First-principles data

A freestanding 1.18-nm-diameter nanowire oriented along the [111] direction of AlPt [P2₁3, cubic] (64 atoms per repeat, as Al32Pt32) was studied in PBEsol on rescaled r2SCAN geometries, where its N(EF) equals 0.442 states/(eV atom).
Re at the Ga position (Re_Ga) in InGaZnO₄ (IGZO) [P2/m, monoclinic] (Ga and Zn ordered in rows, charge +4, atom: In with 6 O at 2.12 to 2.53 Å, 3.8 Å from the defect) was studied in PBEsol ΔSCF on r2SCAN geometries (remark: such values missed their lab check, which had only other elements), where its indium 3d core-electron binding energy minus its value at the same site in the defect-free lattice equals 1.23 eV and its ΔEB(In 3d) relative to the perfect-crystal In site average equals 1.21 eV.
Within ωB97M-V without VV10//ωB97X-D3(BJ), gaseous BMe2(PH3) (name: dimethyl(phosphine)boron) (remark: not checked against measurements) is found to have an isotropic static electronic polarizability of 11.6 Å³.
Within RPBE, In₂RhLi [Fm3̄m, cubic] (remark: not checked against measurements) is found to have a ballistic conductance per unit area across the (001) plane of 0.784 ×10¹⁵ S/m², a ballistic conductance per unit area across the (110) plane of 0.744 ×10¹⁵ S/m², a ballistic conductance per unit area across the (111) plane of 0.776 ×10¹⁵ S/m² and a ⟨G/A⟩ in the ballistic limit, averaged over all plane normals of 0.767 ×10¹⁵ S/m².
Within r2SCAN, near-interfacial V_O in model 2 of an amorphous SiO₂/InGaZnO₄ bilayer, both layers amorphous (1.3 Å into the amorphous InGaZnO4 from interface 2, total charge +2, reaction: H in the O vacancy + H on a nearby anion → the vacancy + H2) (remark: one path at one site in one model; the reactants have a lower arrangement; not checked against measurements) is found to have a forward energy barrier of 0.26 eV and a ΔE = E_final − E_initial of 0.09 eV.
The reaction GeH4(g) → GeH3* + H* (dissociative adsorption; GeH3 goes to the Ge atom and H to the Si atom) at the two atoms of one dimer (bare Ge and bare Si) on bare Ge(001)-2×1 surface (2.56 nm² cell) was studied in r2SCAN+rVV10 (remark: not checked against measurements), where its adsorption energy of the reactant before it reacts (negative values mean binding) equals -0.45 eV and its reaction energy relative to the separated reactants equals -1.98 eV.
Within rev-vdW-DF2, monolayer H-WTe2 on a polar monolayer of α-In2Se3 (2×2 on √3×√3 cells, rotated by 30°, the polar layer strained to fit, the polar layer's dipole towards H-WTe2, which lies on its fourfold side) (remark: not checked against measurements) is found to have a valence band offset (H-WTe2's edge minus the polar layer's) of 0.326 eV, a valence band edge of H-WTe2 relative to the vacuum below the polar layer of -6.179 eV, a conduction band offset (H-WTe2's edge minus the polar layer's) of 0.559 eV and a conduction band edge of H-WTe2 relative to the vacuum below the polar layer of -5.048 eV.
The band of the bend of SiH bonded to three Si (6 modes per cell) at the reacting site before the step Si-H* + Hf(NEtMe)4 → Si-Hf(NEtMe)3* + HNEtMe on Si(100)-(2×1):H with one H bonded to each Si of every dimer (1.2 nm² cell) was studied in PBEsol (remark: not checked against measurements), where its infrared band strength per cell for out-of-plane polarisation equals 0.6 km/mol.
manganese atom replacing tungsten in a free-standing 2H-WSe₂ monolayer was studied in rev-vdW-DF2 (remark: its spin or shape changed in this method; such values missed their lab check), where its donor level (0/1+) above Ev equals 0.43 eV, its donor level (0/1+) below Ec equals 1.17 eV, its vacuum-referenced (+1/0) charge transition level equals -4.88 eV, its acceptor level (1-/0) above Ev equals 1.30 eV, its acceptor level (1-/0) below Ec equals 0.30 eV and its vacuum-referenced (0/-1) charge transition level equals -4.02 eV.
Within a mean-field microkinetic model on rev-vdW-DF2 (worse than guessing on published processes), thermal ALD of TiSi2 on Si-terminated C54-TiSi2(111) from Ti(N(CH3)2)3Cp, then SiH3CH3 (doses: 10 Pa for 2 s then 100 Pa for 10 s, with 5 s purges) (remark: this model missed its lab check; the model has no sink for the precursor's carbon, so any that stays limits growth; saturation is unsure, as dense layers rebuild the surface; no growth of TiSi2, with solid C favoured; that may be false, as this functional puts deposition too far uphill) is found to have a net number of Si atoms deposited per unit area per cycle at 200 °C of 0.00 atoms/nm², a net number of Ti atoms deposited per unit area per cycle at 200 °C of 0.00 atoms/nm², a net number of Si atoms deposited per unit area per cycle at 300 °C of 0.00 atoms/nm², a net number of Ti atoms deposited per unit area per cycle at 300 °C of 0.00 atoms/nm², a net number of Si atoms deposited per unit area per cycle at 400 °C of 0.00 atoms/nm² and a net number of Ti atoms deposited per unit area per cycle at 400 °C of 0.00 atoms/nm².
one W atom on free-standing monolayer 1H-MoTe2 with one Te vacancy in the upper face (where it lands from below) was studied in r2SCAN+rVV10, where its atoms-in-molecules (AIM) charge on W equals 0.37 e, its Hirshfeld moment on W equals 3.80 μB, its total magnetization equals 6 μB, its minimum W–Te separation equals 2.65 Å and its minimum W–Mo separation equals 3.27 Å.
Within HSE06 on r2SCAN geometries, the perfect screw dislocation in AlAs [F-43m] (Burgers vector 1/2⟨110⟩, line along ⟨110⟩, core structure: shuffle set, in the middle of a six-membered ring, dipole array with cores 20 Å apart) (remark: this method missed its lab check) is found to have a highest occupied level relative to the bulk VBM (bulk band gap 2.09 eV) of 0.25 eV and a lowest unoccupied level relative to the bulk VBM (bulk band gap 2.09 eV) of 1.95 eV.